Simulation summary

## RhCo (Imma)
PBE results
N(E) within ~0.4 eV of EF: 1.437 states/eV per atom
degree of spin polarisation around EF: -17.95 %
maximum spin magnetic moment on a single atom: 1.751 Bohr magnetons